First-principles data

r²SCAN+rVV10 gives a C atom (bonded to 3 H and C; C-C 1.51 Å) of gaseous 4-methylamino-3-penten-2-one (Hacnac) (isolated molecule) a d_C-H of 1.09 Å. rev-vdW-DF2 on r²SCAN+rVV10 geometries predicts that one CH4 molecule in SiBCN glass (H atomic fraction 8%, model stoichiometry Si28B24N54C8H10) (remark: not checked against measurements; the glass is a bond-switching model; for the intact gas, which may also react with the glass; in some cells counted from a lower form of the glass) has a median over 5 cells of the minimum solution energy (relative to the free gas, negative if bound) of -0.39 eV. harmonic transition-state theory on RPBE//rev-vdW-DF2 gives the reaction SiCl* + H* → HCl* + Si* on Si-terminated tetragonal MoSi2(112) precovered with 14.5 O per nm² (1.24 nm² cell) (remark: the surface itself rearranges; the layer rearranges into a higher form than its reference, and a lower one may exist; the layer has a lower arrangement that the search missed; the barrier may be too high, as the path starts above the reactants' lowest state; may include a further rebuilding of the surface) a 200 °C forward rate constant per site at unit coverages, log10(k/s⁻¹) of -24.1, a 300 °C forward rate constant per site at unit coverages, log10(k/s⁻¹) of -17.6, a 400 °C forward rate constant per site at unit coverages, log10(k/s⁻¹) of -13.0 and a lg(k_rev/s⁻¹) at 300 °C, site-normalised, unit coverages of 1.4. RPBE on r²SCAN geometries predicts that vacancy-mediated migration of Co in zirconium boride (ZrB2) in P6/mmm (substitutional on the Zr site, paired with V_Zr) (remark: not checked against measurements; an upper bound; a lower path may be missing; activation energies built on it missed their lab check) has an in-plane migration barrier, (001) plane of 4.24 eV and a peak energy of the highest impurity–vacancy exchange step, measured from the most strongly bound impurity–vacancy pair of 1.39 eV. LDA gives aluminum- and gallium-doped Pca2_1 Hf0.5Zr0.5O2 with the two dopants on 6.25% and 6.25% of the cation sites respectively and 3.12% of the O sites vacant for charge compensation (zero pressure, one Hf14Zr14Al2Ga2O62 SQS) (remark: not checked against measurements) a mean optical dielectric constant of 5.10. r2SCAN predicts that an interstitial O2 molecule in amorphous InGaZnO4 (cooled at 270 K/ps) (charge 0, as a triplet O2 molecule, with O bonded to no metal, and O bonded to no metal) (remark: a learned potential made the glass) has an oxygen–oxygen bond length of 1.219 Å, a highest defect-mode frequency in the harmonic, fixed-host approximation of 1476 1/cm and an average Bader charge of those O atoms of -0.07 e. r2SCAN predicts that the fcc Ir(111) / 1 atomic plane of bcc Mo(110) / fcc Ir(111) junction (layers named in order from the bottom, domain matching 15:14:15 in surface cells, strain within 1.4%, close-packed rows offset in azimuth by 11° then 11° relative to the preceding layer, one lead twinned relative to the other) (remark: this method missed its lab check; an idealized interface; a layer is distorted or partly rebuilt) has a Wad of the Mo/upper Ir interface of 6.51 J m⁻². B2GP-PLYP-D3(BJ)//ωB97X-D3(BJ) predicts that the loss of F⁻ from C6F6 on gas-phase electron attachment to leave neutral C6F5 (parent molecule: hexafluorobenzene) (remark: not checked against measurements) has a thermodynamic threshold (T = 0 K) of 1.86 eV. rev-vdW-DF2//r²SCAN+rVV10 predicts that amorphous Ta2O5 bearing 4.7 OH per nm², with adsorbed SiCl4 (coverage 0.79 per nm², reacted: split into SiCl3 (on O) and Cl (unbound), 1 Si-Cl bond opened) (remark: not checked against measurements; one small patch, and a learned potential made the glass; the surface is metastable, as it has a lower form; other products may be lower) has a reaction energy for chemisorption from the gas, with reaction at the surface (negative = exothermic) of -1.62 eV. RPBE//rev-vdW-DF2 predicts that dissociation of adsorbed cyclo[CCH2CH2CHCCH2CH2CH] into cyclo[CCH2CH2CHCCHCH2CH]* and H* on Ir(111) has a transition-state energy relative to the adsorbed reactant of 0.40 eV. DD-PBE0 on HSE06 geometries gives a Sc interstitial in elemental silicon (Si) (charge 0, spin 3/2, about Td symmetry, nucleus: Si with 4 Si at 2.32 to 2.45 Å and 1 Sc at 2.51 Å, 2.51 Å from the atom with the most spin, mean of 4 alike) (remark: the ground state is unsure; sensitive to the k-mesh) a N↑ − N↓ in the atom's Voronoi cell of 0.059 electrons. transition-state theory on ωB97M-V//r²SCAN+rVV10 predicts that tetrakis(dimethylamido)hafnium adsorbed on a full inhibitor layer of methanesulfonic acid (bound by MeSO3H + NH2* → CH3SO3* + NH3; 3.4 per nm²) on amorphous Si3N4 film surface with NH2 and NH site densities of 4.3 and 4.3 nm⁻², respectively (1.16 nm² surface unit cell) (remark: not checked against measurements; one patch of a glass that a learned potential made; the slab has a lower form; with estimated vibrations) has a log10 k_des (k_des in s⁻¹) for desorption of the intact molecule at 150 °C of 12.9.